r2SCAN+U gives trigonal CaCrF₆K (space group P3̄1c) an effective mass of electrons in the (001) plane of 39 m0.
r2SCAN+rVV10 predicts that Fr3Rb(TeO3)2 (space group P-3m1) has an effective mass of electrons in the (001) plane of 1.1 m0 and an electron effective mass along c of 7.1 m0.
r2SCAN+U gives farringtonite-type cobalt phosphate a conduction-band effective mass along b of 12 m0.
r2SCAN+rVV10 predicts that C4H4MnN8O2 (space group P21/c) has a conduction-band effective mass at 2° from [101] of 1.7 m0, a conduction-band effective mass along b of 3.3 m0 and a conduction-band effective mass at 3° from [101̄] of 31 m0.
r2SCAN+rVV10 gives Rb3PaU2As6 (space group C2/m) a me* along a of 13 m0 and a conduction-band effective mass along b of 13 m0.
r2SCAN+U gives rhombohedral Ga₂MgMnO₆ (space group R3) an effective mass of electrons in the (001) plane of 4.2 m0 and an electron effective mass along c of 3.1 m0.
r²SCAN gives tetragonal FePtSn₂Ta₂ (space group I4̄2d) an effective mass of electrons in the (001) plane of 0.35 m0 and an electron effective mass along c of 0.38 m0.
r2SCAN+rVV10 predicts that monoclinic AgBiBr₆Li₂ (space group C2) has an electron mass in a direction 18° away from the perpendicular to the b–c plane of 0.78 m0, a conduction-band effective mass along b of 1.0 m0 and an effective mass mn* for electrons 18° away from the c axis of 2.6 m0.
r²SCAN gives monoclinic F₆IrSr (space group C2/m) a conduction-band effective mass at 16° from [101] of 15 m0 and a conduction-band effective mass along b of 18 m0.
r²SCAN predicts that rhombohedral B₂CaIrO₆ (space group R3̄) has an effective mass of electrons in the (001) plane of 6.8 m0 and an electron effective mass along c of 13 m0.
r2SCAN+rVV10 gives monoclinic AgBr₄Ca (space group P2₁/c) a conduction-band effective mass along b of 18 m0, an electron mass in a direction 27° away from the perpendicular to the b–c plane of 30 m0 and a conduction-band effective mass at 2° from [101̄] of 34 m0.
r²SCAN gives monoclinic Ca₂F₈Rh (space group C2/m) a conduction-band effective mass at 5° from [101̄] of 8.8 m0, an electron effective mass at 26° from c* of 11 m0 and a conduction-band effective mass along b of 15 m0.
r2SCAN+rVV10 gives orthorhombic N₂Nd₄Te₃ (space group Pnma) a me* along a of 0.78 m0, a conduction-band effective mass along b of 0.96 m0 and an electron effective mass along c of 1.1 m0.
r2SCAN+rVV10 predicts that orthorhombic CH₃N₅ (space group P2₁2₁2₁) has a conduction-band effective mass along b of 1.0 m0 and a me* along a of 2.1 m0.
r2SCAN+U gives double perovskite La₂NiO₆Ru an electron effective mass at 7° from c* of 1.5 m0, a conduction-band effective mass along b of 2.1 m0 and an effective mass mn* for electrons 7° away from the a axis of 4.1 m0.
r2SCAN+U gives monoclinic Fe₂As₂O₇·2H₂O (space group P2₁/c) a me* along a of 0.45 m0, a conduction-band effective mass normal to the (001) plane of 0.48 m0 and a conduction-band effective mass along b of 0.49 m0.
r2SCAN+rVV10 predicts that triclinic AlC₃Cl₅NS₂ (space group P1̄) has a conduction-band effective mass at 11° from [101̄] of 1.8 m0, a conduction-band effective mass at 17° from [101] of 3.6 m0 and an effective mass of electrons (3° from the normal to the a–c plane) of 45 m0.
r²SCAN gives orthorhombic AcO₃Sc (space group Imma) a me* along a of 0.56 m0, an electron effective mass along c of 0.93 m0 and a conduction-band effective mass along b of 4.2 m0.
r2SCAN+U gives ilmenite-type manganese metastannate an effective mass of electrons in the (001) plane of 0.29 m0 and an electron effective mass along c of 0.32 m0.
r2SCAN+rVV10 gives triclinic C₁₆H₁₈N₂O₉ (space group P1) an effective mass mn* for electrons 2° away from the a axis of 2.6 m0 and an effective mass of electrons (4° from the normal to the a–c plane) of 10 m0.
r²SCAN predicts that NaAlNpO5 (space group C2/c) has an effective mass mn* for electrons 2° away from the c axis of 1.7 m0, a conduction-band effective mass along b of 16 m0 and an electron mass in a direction 2° away from the perpendicular to the b–c plane of 25 m0.
r²SCAN gives AcCrO4Cl (space group C2/m) a conduction-band effective mass normal to the (001) plane of 3.7 m0, a me* along a of 6.2 m0 and a conduction-band effective mass along b of 10 m0.
r²SCAN gives hexagonal Ca₄Cu₃P₅Zn₂ (space group P6₃/mmc) an effective mass of electrons in the (001) plane of 0.69 m0 and an electron effective mass along c of 1.8 m0.
r²SCAN predicts that monoclinic Na₂S₃Ti (space group C2/m) has a me* along a of 1.6 m0, a conduction-band effective mass along b of 2.5 m0 and a conduction-band effective mass normal to the (001) plane of 7.7 m0.
r²SCAN gives hexagonal Ba₃IrLaO₉Ru (space group P6₃mc) an effective mass of electrons in the (001) plane of 3.4 m0 and an electron effective mass along c of 41 m0.
r²SCAN gives monoclinic AuCsF₆K (space group Cm) a me* along a of 6.1 m0 and a conduction-band effective mass along b of 11 m0.
r2SCAN+rVV10 gives C12H10Cd2N16 (space group P-1) a conduction-band effective mass at 7° from [101̄] of 24 m0 and an effective electron mass along a direction 12° from [010] of 39 m0.
r2SCAN+rVV10 gives monoclinic silicon phosphide (space group C2/m) an electron effective mass at 17° from c* of 0.33 m0, a conduction-band effective mass along b of 0.44 m0 and an effective mass mn* for electrons 17° away from the a axis of 1.5 m0.
r2SCAN+U gives monoclinic CrO₄Sr₂ (space group P2₁/c) an electron mass in a direction 2° away from the perpendicular to the b–c plane of 6.8 m0 and an electron effective mass perpendicular to that direction of 3.3 m0.
r²SCAN gives monoclinic Mn₂Se₄Tl₂V (space group C2/m) a conduction-band effective mass at 16° from [101] of 0.74 m0, a conduction-band effective mass along b of 0.77 m0 and a conduction-band effective mass at 20° from [101̄] of 1.1 m0.
r²SCAN gives SrScS2F (space group P4/mmm) an effective mass of electrons in the (001) plane of 0.29 m0 and an electron effective mass along c of 3.0 m0.
r2SCAN+U predicts that orthorhombic Fe₄La₂O₁₁Ra₂ (space group Cmmm) has a conduction-band effective mass along b of 1.7 m0, a me* along a of 2.4 m0 and an electron effective mass along c of 2.4 m0.